{"compound": "Fe2Ge(011) surface", "space_group": "No. 57", "method": "r²SCAN", "E_surf [J/m2]": 1.26}
{"compound": "CuCd4O5", "space_group": "No. 87", "method": "r2SCAN+U", "largest site-resolved magnetic moment [μB]": 0.69, "magnetisation μ_0M [T]": 0.00, "E(lowest non-FM order) − E(FM) [meV per magnetic atom]": -2}
{"compound": "Zr2WN4", "space_group": "Cmmm", "method": "r²SCAN", "mean atomic volume [A^3/atom]": 12.7}
{"compound": "BaLaCoRuO6", "space_group": "No. 4", "system": "double counting: following, kelvin: 600", "method": "PBEsol+DMFT at 600 K, paramagnetic", "PM-phase electronic gap within DMFT [eV]": 1.2, "maximum persistent local moment μ_loc (one Cartesian component, paramagnetic DMFT) [μB]": 2.78, "maximum DMFT instantaneous local moment √⟨m_z²⟩ [μB]": 2.82}
{"compound": "Co4Si7", "space_group": "R-3m", "system": "double counting: fixed, bands: r2scan, kelvin: 600", "method": "r2SCAN+DMFT at 600 K with a fixed double counting, paramagnetic", "E_g (DMFT, paramagnetic) [eV]": 0.0, "correlation-induced mass enhancement calculated with DMFT": 1.12, "electronic specific heat coefficient γ per formula unit from dynamical mean-field theory [mJ/(mol K²)]": 6.0, "maximum persistent local moment μ_loc (one Cartesian component, paramagnetic DMFT) [μB]": 0.04, "maximum DMFT instantaneous local moment √⟨m_z²⟩ [μB]": 1.25}
{"compound": "HgNiSe2", "space_group": "P21/c", "method": "r2SCAN+rVV10", "total magnetic moment per atom [μ_B/atom]": 0.00}
{"compound": "MgIn2GeN4", "space_group": "No. 121", "method": "the RPA on the bulk modulus (on r2SCAN's orbitals)", "bulk modulus K calculated within the RPA [GPa]": 148}
{"compound": "Mn2TiAl", "space_group": "No. 225", "method": "r²SCAN", "total magnetic moment per atom [μ_B/atom]": 0.82}
{"compound": "ScPtAs", "space_group": "Pnma", "method": "r2SCAN+rVV10", "bulk modulus B [GPa]": 153}
{"compound": "Rb2AuBi", "space_group": "No. 63", "method": "r2SCAN+rVV10", "mean atomic volume [A^3/atom]": 38.2}
{"compound": "ZrWMoO7", "space_group": "P21", "method": "r2SCAN+rVV10", "volumetric mass density [g/cc]": 6.83, "decomposition energy ΔE_d (compound minus competing phases) [meV atom⁻¹]": 35, "atomisation energy per atom [eV per atom]": 6.72, "DOS at E_F [per eV per atom]": 0.05}
{"compound": "Cr2WSe5", "space_group": "No. 147", "method": "r2SCAN+rVV10", "volumetric mass density [g/cc]": 6.85, "decomposition energy ΔE_d (compound minus competing phases) [meV atom⁻¹]": 47, "atomisation energy per atom [eV per atom]": 4.38, "DOS at E_F [per eV per atom]": 0.21}